MACE-MPA-0 (machine-learned potential) run on In2GaAlO6 in P-6m2, neutral O vacancy (next to 3 Ga), 30-atom cell, from the pure elements finished: defect formation energy = 4.62 eV
PBEsol run on ordered Zr0.5Ti0.5H2 in C2/m, O(i)^{×}, 24-atom cell, from the pure elements finished: defect formation energy = -2.95 eV
r²SCAN run on HfTiO4 in Pmc21, neutral O interstitial, 24-atom cell, from the pure elements finished: defect formation energy = 0.71 eV
AM05 run on ordered Mg0.5Hg0.5F2 in Cmmm, Li(i)^{×}, under -0.8% of biaxial strain in the (100) plane ({110} on the underlying tetragonal axes), 24-atom cell, from the pure elements (remark: doubtful: it includes the strain energy of another functional's geometry) finished: defect formation energy = -2.75 eV
MACE-MPA-0 (machine-learned potential) run on TaMoSSe3 in P3m1, neutral Se vacancy (site 1 of 3), 24-atom cell, from the pure elements (remark: doubtful: it includes the strain energy of another functional's geometry) finished: defect formation energy = 2.38 eV
PBE+D3 run on Pb2BrI3 in P3m1, neutral Br-on-Pb antisite (next to 3 Br and 3 I), 24-atom cell, from the pure elements (remark: doubtful: it includes the strain energy of another functional's geometry) finished: defect formation energy = 2.89 eV
PET-MAD-S 1.6 (machine-learned potential) run on RuGa3 in P42/mnm, V(Ga)^{×} (3-fold site), 32-atom cell, Ru-rich finished: defect formation energy = 1.73 eV
PBEsol run on ordered Hg0.5Zn0.5S in P63mc, V(S)^{×} (next to 1 Hg and 3 Zn), 32-atom cell, from the pure elements finished: defect formation energy = 2.22 eV
PET-MAD-S 1.6 (machine-learned potential) run on TaMo2Cu2Al6 in Cm, Ta(Mo)^{×} (next to 8 Al, 3 Cu and 1 Mo), 33-atom cell, from the pure elements finished: defect formation energy = 0.07 eV
PBE run on ordered Sn0.25Si0.25Ge0.5 in R3m, V(Ge)^{×} (next to 3 Si and 1 Sn), 28-atom cell, from the pure elements finished: defect formation energy = 1.45 eV
LDA run on B3P2Sb in P3m1, Sb(i)^{×}, 24-atom cell, from the pure elements (remark: doubtful: it includes the strain energy of another functional's geometry) finished: defect formation energy = 6.25 eV
PBE run on ordered Hf0.9Zr0.1 in P-6m2, V(Hf)^{×} (site 5 of 5), 40-atom cell, Zr-rich (remark: doubtful: it includes the strain energy of another functional's geometry) finished: defect formation energy = 2.04 eV
PBEsol+D3(BJ) run on Na2Zn2O3 in P21/c, V(Zn)^{×}, 28-atom cell, from the pure elements (remark: doubtful: it includes the strain energy of another functional's geometry) finished: defect formation energy = 5.34 eV
PET-OMat-S (machine-learned potential) run on NbW2MoS8 in P-6m2, neutral S-on-W antisite, 36-atom cell, from the pure elements (remark: doubtful: it includes the strain energy of another functional's geometry) finished: defect formation energy = 6.23 eV
PET-OMAD-S (machine-learned potential) run on ordered ZrS1.5Te0.5 in P3m1, V(S)^{×} (site 1 of 3), 24-atom cell, from the pure elements (remark: doubtful: it includes the strain energy of another functional's geometry) finished: defect formation energy = 3.75 eV
WC run on rock-salt CaTe in Fm-3m, neutral Ca vacancy, 32-atom cell, Te-rich (remark: doubtful: it includes the strain energy of another functional's geometry) finished: defect formation energy = 2.19 eV
PBEsol run on silicon(IV) oxide in C2, V(O)^{×} (site 3 of 5), 24-atom cell, Si-rich finished: defect formation energy = 1.37 eV
r²SCAN run on MnZnAl4Te8 in P1, Al(i)^{×}, 28-atom cell, from the pure elements (remark: doubtful: it includes the strain energy of another functional's geometry) finished: defect formation energy = 2.47 eV
PBE+D3(BJ) run on Li2AuAlAs2 in R3m, Au(Al)^{×}, 24-atom cell, from the pure elements (remark: doubtful: it includes the strain energy of another functional's geometry) finished: defect formation energy = 0.13 eV
SevenNet-l3i5 (machine-learned potential) run on BaAuInAs2 in P3m1, V(Ba)^{×}, 30-atom cell, from the pure elements finished: defect formation energy = 3.24 eV
r²SCAN run on Co2NiSi6 in C2/m, H(i)^{×}, 36-atom cell, from the pure elements (remark: doubtful: it includes the strain energy of another functional's geometry) finished: defect formation energy = 0.95 eV
PET-OMat-S (machine-learned potential) run on caesium calcium chloride in Cmmm, V(Ca)^{×}, under -1.5% of biaxial strain in the (110) plane (on the ordered crystal's own axes), 30-atom cell, from the pure elements finished: defect formation energy = 9.61 eV
PBE run on Al7P4As3 in R3m, V(P)^{×} (site 2 of 4), 42-atom cell, from the pure elements finished: defect formation energy = 4.10 eV
PET-OMat-S (machine-learned potential) run on molybdenum mononitride in P63/mmc, V(N)^{×}, 32-atom cell, Mo-rich finished: defect formation energy = 0.25 eV